DFT results

Q: What does HSE give for Na$_{2}$ZnGeO$_{4}$ (space group Pc)?
A: The calculated smallest direct gap is 4.62 eV and the calculated band gap with SOC is 4.56 eV.

Q: What does HSE give for Ba$_{2}$LaAlS$_{5}$ (space group Cmc2$_{1}$)?
A: The calculated smallest direct gap is 3.15 eV and the calculated band gap with SOC is 2.96 eV.

Q: What does HSE give for CaZr(PO$_{4}$)$_{2}$ (space group C2/m)?
A: The calculated smallest direct gap is 5.54 eV and the calculated band gap with SOC is 5.54 eV.

Q: What does HSE give for Na$_{2}$CaPbBr$_{6}$ (space group R3)?
A: The calculated smallest direct gap is 4.84 eV, the calculated band gap with SOC is 4.00 eV and the calculated minimum vertical band gap in the presence of SOC is 4.04 eV.

Q: What does HSE give for PdCl$_{4}$ (space group C2/c)?
A: The calculated smallest direct gap is 1.90 eV and the calculated band gap with SOC is 1.82 eV.

Q: What does HSE give for half-Heusler ZrRhSb?
A: The calculated smallest direct gap is 2.49 eV, the calculated band gap with SOC is 1.49 eV and the calculated minimum vertical band gap in the presence of SOC is 2.44 eV.

Task: estimate the HSE result for C$_{3}$H$_{6}$NNaO$_{4}$ (space group P2$_{1}$/c).
Answer: calculated smallest direct gap 4.99 eV and calculated band gap with SOC 4.99 eV

Q: What does HSE give for TlNpMoO$_{6}$ (space group P$\bar{3}$1c)?
A: The calculated smallest direct gap is 2.62 eV.

Q: What does HSE give for Ba2EuRuO6 (space group C2/m)?
A: The calculated smallest direct gap is 2.31 eV.

Task: estimate the HSE result for RbMgFeF$_{6}$ (space group Imma).
Answer: calculated smallest direct gap 5.15 eV

Task: estimate the HSE result for Y$_{2}$SnSe$_{4}$ (space group C2/m).
Answer: calculated smallest direct gap 1.83 eV, calculated band gap with SOC 1.20 eV and calculated minimum vertical band gap in the presence of SOC 1.79 eV

Task: estimate the r²SCAN+rVV10 result for C7H14ClN10O6Pr (space group P-1) (remark: 4f levels left out).
Answer: calculated smallest direct gap 4.23 eV

Task: estimate the HSE result for Bi$_{2}$Cu$_{2}$ZrO$_{4}$Se$_{2}$ (space group I4/mmm).
Answer: calculated smallest direct gap 1.49 eV, calculated band gap with SOC 0.82 eV and calculated minimum vertical band gap in the presence of SOC 1.02 eV

Q: What does HSE give for Zn$_{3}$In$_{2}$Se$_{6}$ (space group R3)?
A: The calculated smallest direct gap is 1.89 eV and the calculated band gap with SOC is 1.80 eV.

Q: What does HSE give for Ni$_{3}$VTe$_{2}$S$_{2}$ (space group Cmm2)?
A: The calculated smallest direct gap is 0.10 eV.

Q: What does HSE give for LuWO$_{4}$Cl (space group P$\bar{1}$)?
A: The calculated smallest direct gap is 5.06 eV, the calculated band gap with SOC is 4.77 eV and the calculated minimum vertical band gap in the presence of SOC is 5.02 eV.

Q: What does HSE give for KNaCe2Br8 (space group P2/m)?
A: The calculated smallest direct gap is 4.66 eV.

Q: What does r²SCAN give for PmAlH6 (space group R-3m) (remark: 4f levels left out)?
A: The calculated smallest direct gap is 3.23 eV.

Task: estimate the HSE result for Co$_{2}$Fe$_{3}$Sb(PO$_{4}$)$_{6}$ (space group P1).
Answer: calculated smallest direct gap 3.91 eV and calculated band gap with SOC 3.79 eV

Task: estimate the HSE result for Rb$_{3}$La$_{3}$PaS$_{8}$ (space group R$\bar{3}$m).
Answer: calculated smallest direct gap 1.83 eV

Q: What does r²SCAN+U give for KMnScF$_{6}$ (space group P$\bar{3}$1c)?
A: The calculated smallest direct gap is 4.54 eV.

Task: estimate the HSE result for La$_{6}$Al$_{2}$SiSe$_{14}$ (space group P3).
Answer: calculated smallest direct gap 2.67 eV, calculated band gap with SOC 2.28 eV and calculated minimum vertical band gap in the presence of SOC 2.58 eV

Q: What does HSE give for CuMnCl$_{4}$ (space group P2/m)?
A: The calculated smallest direct gap is 1.43 eV.

Q: What does HSE give for C$_{8}$H$_{6}$ClN$_{3}$O (space group P$\bar{1}$)?
A: The calculated smallest direct gap is 4.37 eV and the calculated band gap with SOC is 4.28 eV.